LDA run on orthorhombic Ba2HfTiRh2P4 [C222] finished: DOS near E_F (about ±0.4 eV) = 0.456 states/eV per atom
HSE06+BSE run on rhombohedral Ca2ScNbO6 [R-3] finished: binding energy of the first direct exciton = 0.788 eV, energy of the first bright exciton = 4.311 eV, n at 589 nm including e–h interaction = 2.198
PBEsol+D3 run on monoclinic Au2CdSiSe2Te2 [C2] (remark: doubtful: it includes the strain energy of another functional's geometry) finished: formation enthalpy = -0.12 eV atom⁻¹
vdW-DF-cx run on rhombohedral RbLi2SbBr6 [R-3], +0.8% biaxial strain in the (0001) plane finished: volume = 32.6 A^3/atom
optB86b-vdW run on rhombohedral WNb3C3 [R3m] finished: DOS near E_F (about ±0.2 eV) = 0.386 states/eV per atom
r2SCAN+D3(BJ)-ATM+SOC run on monoclinic RbCdIrI4Cl2 [C2] (remark: doubtful) finished: harmonic mean of the directional hole effective masses = 3.039 m0
PBEsol run on monoclinic Cd3Al3Sb3SO2 [Cm] finished: volume = 23.5 A^3/atom
PET-OMAD-S (machine-learned potential) run on tetragonal SnCd4Se5 [I-4] finished: B_0 = 48 GPa
PET-OMat-S (machine-learned potential) run on tetragonal HfZr3Pd2 [P4mm] finished: B_0 = 119 GPa
PET-OMat-S (machine-learned potential) run on monoclinic Cd2MgBeS2Se2 [Pm] finished: polycrystalline shear wave velocity = 2.151 km/s, Debye temperature from elastic wave velocities = 249.7 K
PBEsol+D3(BJ) run on tetragonal BeMgSnSiP4 [I-4] finished: harmonic mean of the directional hole effective masses = 0.294 m0
PBEsol run on trigonal CdBePH [P3m1] finished: elastic stiffness c13 = 46.06 GPa, elastic stiffness c33 = 66.26 GPa, elastic stiffness c44 = 26.34 GPa, Poisson's ratio from the Hill-averaged bulk and shear moduli = 0.346, isotropic aggregate V_P = 4.487 km/s, polycrystalline shear wave velocity = 2.179 km/s